- Ir3Zn (Imm2): PET-OMat-S (machine-learned potential) V/N 14.4 Å3/atom